AlNiCa [Pbcm], (010)-oriented surface, 11.2-Å-thick slab
functional: HSE06
remark: doubtful: it includes the strain energy of another functional's geometry
surface energy: 1.35 J/m²

Pt4Rh4Mo [I4/mmm], (110)-oriented surface, 11.5-Å-thick slab
functional: SevenNet-0 (machine-learned potential)
surface energy: 1.81 J/m²

ReMoS2Te2 [Imm2], (110)-oriented surface, 10.0-Å-thick slab
functional: LDA
remark: doubtful: it includes the strain energy of another functional's geometry
surface energy: 0.69 J/m²

barium hafnium sulfide [R-3c], (10-10)-oriented surface, 6.1-Å-thick slab
functional: PBEsol
surface energy: 0.72 J/m²